Crystal & Space group & Method & Volume per atom [A^3/atom] \\
\hline
tetragonal Bi$_2$La$_2$PSc$_2$ & I4/mmm, tetragonal & r²SCAN+rVV10 & 28 \\
Rb3Nd2TmTe6 & C2/m & r²SCAN+rVV10 & 38 \\